Computed values

With r²SCAN, we obtain for Pd₂Cu (#71) a magnetization M of 0.00 μB/atom.

Calculations on LiBC (#194) with r²SCAN yield a magnetization M of 0.00 μB/atom.

With PBEsol, we obtain for CaPd₅Te₂ (#139) a magnetization M of 0.00 μB/atom.

With r²SCAN, we obtain for Cu₂Zr₇O₁₆ (#70) a magnetization M of 0.00 μB/atom.

Calculations on BaNb₂MoO₆ (#63) with r²SCAN yield a magnetization M of 0.00 μB/atom.

Calculations on Mn9CoAl10 (P4/m) with r²SCAN yield a magnetization M of 0.07 μB/atom.

With r²SCAN, we obtain for Fe₂TcIn (#139) (remark: the magnetic order is undecided) a magnetization M of 1.11 μB/atom.

Calculations on Ba2Sc8Ni7Sb8S2 (P-4m2) with r²SCAN yield a magnetization M of 0.00 μB/atom.

With r2SCAN+rVV10, we obtain for Ba₃AlO₃NH₂ (#62) a magnetization M of 0.00 μB/atom.

With r²SCAN, we obtain for CuAlF₄ (#14) a magnetization M of 0.00 μB/atom.

With r²SCAN, we obtain for CeNbC₂ (#62) a magnetization M of 0.00 μB/atom.

Calculations on NaCuO₂ (#63) with r²SCAN yield a magnetization M of 0.00 μB/atom.